Crystal	Space group	Case	Theory	Remark	Result
Pb<sub>5</sub>Sn<sub>2</sub>S<sub>5</sub>Se<sub>2</sub>	Cm, #8	neutral Se-on-S antisite (site 2 of 5), supercell of 42 atoms	DFT (r2SCAN)	-	calculated width of the largest electronic gap close to E<sub>F</sub> 0.271 eV; calculated energy of the lowest unoccupied state relative to the highest occupied state 0.271 eV
Zr<sub>3</sub>Co<sub>2</sub>PtAl<sub>3</sub>(10-10) surface	P-62m, #189	slab thickness = 6.0 Å	DFT (r2SCAN)	-	average nearest-neighbor distance 2.505 angstrom; film thickness measured between the outermost atomic centers 4.651 angstrom; shortest interatomic distance d<sub>min</sub> 2.427 angstrom
SnGe<sub>2</sub>Si<sub>5</sub>	P-42m, #111	-	DFT (r2SCAN)	-	formation energy from the elements 0.08 eV/atom
KGdTe<sub>4</sub>(100) surface	P4/nbm, #125	slab thickness = 6.7 Å	hybrid DFT (HSE06)	-	total magnetic moment per atom 1.17 μB/atom
Zr3MnAl3Si2	P-62m	(10-10) surface, 11.4 Å film	DFT-PBEsol	-	average DOS within approximately ±0.2 eV of the Fermi level 0.519 states/eV per atom
Y<sub>2</sub>Pt<sub>4</sub>InAl	-	(10-10) thin film, thickness ~8 Å, Co replacing the outermost Pt atoms	MS0	-	average DOS within approximately ±0.2 eV of the Fermi level 0.503 states/eV per atom; spin polarisation in the vicinity of the Fermi level -0.38 %; max. atomic spin moment m<sub>s</sub> 1.838 μB
CaWO<sub>4</sub>	C2/c, #15	neutral W self-interstitial, supercell of 24 atoms	DD-r2SCANH	doubtful	calculated width of the largest electronic gap close to E<sub>F</sub> 3.166 eV
BaOsBiO6	P312	neutral O vacancy, 27-atom cell	DFT (r2SCAN)	-	average DOS within approximately ±0.4 eV of the Fermi level 0.184 states/eV per atom; spin polarisation in the vicinity of the Fermi level 70.13 %; cell spin magnetic moment 5 μB
Ba<sub>3</sub>ZrRu<sub>2</sub>O<sub>9</sub>	P6<sub>3</sub>/mmc, #194	Mn substituting for Ru, sublattice concentration 1/4	PBEsol+U	-	average DOS within approximately ±0.4 eV of the Fermi level 0.427 states/eV per atom; spin polarisation in the vicinity of the Fermi level 1.54 %; cell spin magnetic moment 2.901 μB; max. atomic spin moment m<sub>s</sub> 3.063 μB
K<sub>3</sub>Cl<sub>2</sub>I(11-20) surface	P-3m1, #164	slab thickness = 9.2 Å	N12-SX	-	IP 5.79 eV
CaNi5	P6/mmm	neutral H interstitial, 36-atom cell, Ni-rich	DFT (r2SCAN)	-	formation enthalpy -0.15 eV
Ba3Cu6Si2Ge	C2/m	-	MS1	doubtful: it includes the strain energy of another functional's geometry	alloy formation enthalpy from the R-3m parent compounds BaCu<sub>2</sub>Si and BaCu<sub>2</sub>Ge 0.029 meV atom⁻¹
SiSn(10-10) surface	P-3m1, #164	7.3-Å-thick slab passivated with hydrogen	DFT (r2SCAN)	-	IP 4.73 eV
In<sub>4</sub>Bi	C2/m, #12	-	hybrid DFT (HSE06)	doubtful: it includes the strain energy of another functional's geometry	formation energy from the elements 0.03 eV/atom
La4CoBi2	I4/mmm	(100) surface, 7.4 Å film	hybrid DFT (HSE06)	doubtful: it includes the strain energy of another functional's geometry	surface energy per unit area 0.74 J/m2
CdTiTeO<sub>6</sub>(11-20) surface	P312, #149	slab thickness = 5.2 Å	hybrid DFT (HSE06)	-	surface energy per unit area 1.04 J/m2